First-principles data

Crystal & System & Functional & Remark & Result \\
\hline
amorphous Al2O3 with 7.2 OH per nm² & reaction [C6H5N]H* + Hf(NMe2)4 → [C6H5N]Hf(NMe2)3* + HNMe2 (Hf(NMe2)4 = tetrakis(dimethylamido)hafnium) at a full inhibitor layer of aniline (bound by aniline + OH* → C6H6N* + H2O; 4.5 per nm²), less one molecule per cell,, 1.11 nm² cell & optB88-vdW//r²SCAN+rVV10 & not checked against measurements; one patch of a glass that a learned potential made; the slab has a lower form & transition-state energy relative to the separated reactants 0.71 eV; activation barrier from the adsorbed state 1.71 eV; reaction energy from the separated reactants to the adsorbed products 0.41 eV; ΔE_rxn (separated reactants → separated products) 0.25 eV \\
amorphous TiO₂ with 4.1 OH/nm² & reaction O-H* + Ru(EtCp)2 → O-Ru(EtCp)* + EtCpH (Ru(EtCp)2 = bis(ethylcyclopentadienyl)ruthenium) at a full inhibitor layer of trimethoxy(propyl)silane (bound by Si(nPr)(OMe)3 + H* → SiC5H13O2* + CH4O; 2.0 per nm²), less one molecule per cell,, A = 1.46 nm² per cell & r²SCAN+rVV10 & not checked against measurements; one patch of a glass that a learned potential made & transition-state energy relative to the separated reactants 0.93 eV; activation barrier from the adsorbed state 1.87 eV; TS energy on the inhibited surface relative to that on the uninhibited surface, each at its best site 0.52 eV; reaction energy from the separated reactants to the adsorbed products -0.08 eV; ΔE_rxn (separated reactants → separated products) 1.68 eV \\
porous organosilicate glass (SiCOH) with two methyl groups to three Si (modelled as Si27C18O45H54) & reaction Si-O + H2O → Si-OH + H-O of one molecule with one Si-O bond, at one 1.63 Å bond picked for a low product, with the attacked Si bonded to 3 O and 1 C, and the leaving O to 2 Si at an angle of 160° to the bond & PBE0-D3(BJ) on r²SCAN+rVV10 geometries & barely checked against measurements; the glass is a bond-switching model; probably about 0.2 eV too low, to judge by coupled cluster on molecules & E_TS (vs. free gas + empty glass) 1.47 eV; activation energy relative to the molecule's lowest-energy state next to the bond 1.70 eV \\
methylated amorphous SiO₂ with 2.8 × 10¹⁴ Si-CH₃/cm² and 1.4 × 10¹⁴ OH/cm² (SiOCH model) & reaction O-[C3H9Si]* + RuCp2 → O-Ru(C5H5)* + [C3H9Si]C5H5 (RuCp2 = bis(cyclopentadienyl)ruthenium) at a full inhibitor layer of (dimethylamino)trimethylsilane (bound by SiMe3(NMe2) + H* → SiC3H9* + C2H7N; 0.7 per nm²), A = 1.45 nm² per cell & ωB97M-V//r²SCAN+rVV10 & not checked against measurements; a higher saddle may lie on the way; from a constrained structure, not a true saddle; one patch of a glass that a learned potential made; the slab may have a lower form & transition-state energy relative to the separated reactants 3.01 eV; activation barrier from the adsorbed state 3.70 eV \\
amorphous HfO₂ with 6.7 OH/nm² & reaction O-H* + HfI4 → O-HfI3* + HI at a full inhibitor layer of trimethoxy(propyl)silane (bound by Si(nPr)(OMe)3 + H* → SiC5H13O2* + CH4O; 2.5 per nm²), less one molecule per cell,, A = 1.19 nm² per cell & ωB97M-V//r²SCAN+rVV10 & not checked against measurements; from a constrained structure, not a true saddle; one patch of a glass that a learned potential made; the constraint may raise the top; the true top may be higher & transition-state energy relative to the separated reactants -0.31 eV; activation barrier from the adsorbed state 1.41 eV; TS energy on the inhibited surface relative to that on the uninhibited surface, each at its best site 1.94 eV \\
Mo (110), bare & reaction Mo(cht)(CO)3 → Mo(cht)(CO)2* + CO* (Mo(cht)(CO)3 = tricarbonyl(cycloheptatriene)molybdenum) at a full inhibitor layer of aniline (bound by aniline → C6H6N* + ½ H2; 2.6 per nm²), A = 1.54 nm² per cell & rev-vdW-DF2//r²SCAN+rVV10 & not checked against measurements; a higher saddle may lie on the way; from a constrained structure, not a true saddle & transition-state energy relative to the separated reactants 1.41 eV; TS energy on the inhibited surface relative to that on the uninhibited surface, each at its best site 6.35 eV \\
a-Si₃N₄ with 4.3 NH₂/nm² and 4.3 NH/nm² & reaction [C5HF6O2]* + Hf(NMe2)4 → NMe2* + [C5HF6O2]Hf(NMe2)3 (Hf(NMe2)4 = tetrakis(dimethylamido)hafnium) at a full inhibitor layer of hexafluoroacetylacetone (enol) (bound by Hhfac + NH2* → C5HO2F6* + NH3; 1.7 per nm²), A = 1.16 nm² per cell & HSE06-D3(BJ)//r²SCAN+rVV10 & not checked against measurements; its edge-sharing tetrahedra may be unusually reactive; one patch of a glass that a learned potential made; the slab has a lower form & transition-state energy relative to the separated reactants 1.79 eV; activation barrier from the adsorbed state 2.38 eV; reaction energy from the separated reactants to the adsorbed products -1.88 eV; ΔE_rxn (separated reactants → separated products) -0.91 eV \\
amorphous SiO_x (x = 1.5) in a supercell of composition Si₄₄O₆₆ & reaction Si-O + H2O → Si-OH + H-O of one molecule with one Si-O bond, one bond chosen for product stability, 1.63 Å long, coordination 4 O at the attacked Si and 2 Si at the leaving O, angle at that O 153° & r²SCAN+rVV10 & barely checked against measurements; the glass is a bond-switching model; probably about 0.2 eV too low, to judge by coupled cluster on molecules & E_TS (vs. free gas + empty glass) 0.85 eV; activation energy relative to the molecule's lowest-energy state next to the bond 1.50 eV \\
Ru (0001), bare & reaction Hf(NEtMe)4 → Hf(NEtMe)3* + NEtMe* (Hf(NEtMe)4 = tetrakis(ethylmethylamido)hafnium) at a full inhibitor layer of acetic acid (bound by AcOH → C2H3O2* + ½ H2; 7.6 per nm²), A = 1.57 nm² per cell & r²SCAN+rVV10 & not checked against measurements; a surface atom is drawn up, over an unknown barrier; from a constrained structure, not a true saddle; its electronic state is in doubt & transition-state energy relative to the separated reactants 5.63 eV; activation barrier from the adsorbed state 6.35 eV; TS energy on the inhibited surface relative to that on the uninhibited surface, each at its best site 8.72 eV \\
bare W(110) & reaction [C5H7O2]* + Mo(CO)6 → [C5H7O2]Mo(CO)5* + CO at a full inhibitor layer of acetylacetone (enol) (bound by Hacac → C5H7O2* + ½ H2; 2.7 per nm²), 1.48 nm² cell & r²SCAN+rVV10 & not checked against measurements & transition-state energy relative to the separated reactants 1.69 eV; activation barrier from the adsorbed state 2.12 eV; reaction energy from the separated reactants to the adsorbed products 1.12 eV; ΔE_rxn (separated reactants → separated products) 1.13 eV \\
clean TiN(100) & reaction [C6H6N]* + Mo(C6H6)2 → [C6H6N]Mo(C6H6)* + C6H6 at a full inhibitor layer of aniline (bound by aniline → C6H6N* + ½ H2; 4.5 per nm²), less one molecule per cell,, A = 1.78 nm² per cell & optB88-vdW//r²SCAN+rVV10 & not checked against measurements; a structure isn't fully relaxed; an unconfirmed saddle; other bonds change too & transition-state energy relative to the separated reactants 0.99 eV \\
Cu (111), bare & reaction RuO4 → RuO3* + O* at a full inhibitor layer of 1,2,4-triazole (bound by triazole → C2H2N3* + ½ H2; 5.4 per nm²), A = 1.48 nm² per cell & optB88-vdW//r²SCAN+rVV10 & not checked against measurements; the inhibitors move aside, over an unknown barrier; the top may be a constrained point on the way into the layer & transition-state energy relative to the separated reactants -0.17 eV; TS energy on the inhibited surface relative to that on the uninhibited surface, each at its best site 1.73 eV \\